DFT results

Task: estimate the CCSD(T)//ωB97X-D3(BJ) result for gas-phase CF3⁺ formation via e⁻ + SiH3(CF3) → SiH3 + CF3⁺ + 2e⁻ (remark: not checked against measurements).
Answer: 0 K thermochemical threshold energy 12.68 eV

Q: What does r²SCAN + T-matrix and Boltzmann transport give for Co on Ga's site in ZnInGaO4 [R3m] (ordered model, neutral, 2 unpaired electrons, 1e20 defects/cm³) (remark: this method missed its lab check; leaves out scattering by the defect's spin or reorientation; the real, disordered material conducts heat much less well)?
A: The average phonon-defect scattering rate at 0.5 THz is 0.0019 ns⁻¹, the average phonon-defect scattering rate at 1 THz is 0.024 ns⁻¹, the average phonon-defect scattering rate at 1.5 THz is 0.12 ns⁻¹, the average phonon-defect scattering rate at 2 THz is 0.37 ns⁻¹, the average phonon-defect scattering rate at 3 THz is 15 ns⁻¹ and the average phonon-defect scattering rate at 4 THz is 6.7 ns⁻¹.

Task: estimate the r²SCAN result for molybdenum on a gold site at a coherent twin boundary (CTB) on (111) in Au [Fm-3m].
Answer: QTAIM charge of Mo in the site adjacent to the fault plane 1.07 e, d_min(Mo–X) at the site nearest the fault plane, X = any neighboring atom 2.894 Å, net atomic charge of Mo from Bader analysis, far from the fault 1.07 e, nearest-neighbor distance of Mo far from the fault 2.894 Å and relaxation volume Ω_rel in the bulk-like region distant from the fault -0.1 Å^3

Task: estimate the r²SCAN+rVV10//rev-vdW-DF2 result for the reaction MoHCp(CO)2* → MoCp(CO)2* + H* on Mo(110) (remark: the same calculation in rev-vdW-DF2 missed its lab check).
Answer: forward activation barrier from the adsorbed reactant 0.08 eV

Q: What does PBE0-D3(BJ) give for the gas-phase reaction cyclo[C(CH2CH3)CH2CH2CH2CH] → cyclo[C(CH2CH3)CHCH2CHCH] + H2 (remark: the same calculation in ωB97M-V missed its lab check on main-group barriers)?
A: The ΔH‡_298 (single step) is 234.6 kJ/mol and the activation entropy at 298 K and 1 bar (one step) is -6 J/(mol K).

Q: What does GGA-PBEsol give for a 4-atom Mn cluster on bare GaN(10-10) (unreacted with the surface) (remark: the same calculation in r2SCAN+rVV10 missed its lab check; a much lower form may have been missed; the flat form isn't level)?
A: The energy of the heaped or upright form less the flat-lying form is 0.99 eV.

Task: estimate the ωB97M-V//ωB97X-D3(BJ) result for the gas-phase dissociative electron attachment e⁻ + CH3C≡CH → CH3CC⁻ + H (parent molecule: propyne) (remark: not checked against measurements).
Answer: 0 K thermochemical threshold energy 2.93 eV

Q: What does PBE0-D3(BJ) give for gaseous NbCl4(OMe)?
A: The r_min(Nb–Cl), centre to ligand is 2.275 Å, the maximum Nb-Cl distance between the central atom and its ligands is 2.330 Å, the r(Nb-O) between the central atom and the ligand is 1.835 Å, the central Nb atomic charge from intrinsic atomic orbitals is 1.38 e and the q_Bader(Nb), central atom is 2.52 e.